First-principles data

We ran DFT (LDA) on an isolated sheet of monoclinic SnZrF₆ (P2/c) (1-layer) (remark: doubtful) and found that its me* is 3.66 m0.